Calculated properties

With r²SCAN, we obtain for Pb4Sn3Se2Te5 [R3m, no. 160] a harmonic mean of the directional hole effective masses of 0.158 m0.
Calculations on Ru4Cu3Ag2 [Imm2] (at 8 GPa) with r²SCAN yield a lattice parameter a of 3.819 Å, a b-axis lattice constant of 7.969 Å, a length of lattice vector c of 7.828 Å, a density of 11.30 g cm⁻³, a nearest-neighbor distance averaged over all atoms of 2.560 Å and a shortest Ag–neighbor distance in the first coordination shell of 2.532 Å.
With MACE-MPA-0 (machine-learned potential), we obtain for WNb2Ge2Si4 [C2/m, no. 12] (+1% uniaxial strain along [001]) a ΔE vs. the undeformed cell of 1.755 meV/atom and a stress along the uniaxial loading direction (positive for tension) of 3.800 GPa.
Calculations on CsCa2BiO5 [Immm, no. 71] with HSE (remark: doubtful: two programs disagree under PBEsol) yield a calculated electronic band gap of 2.90 eV.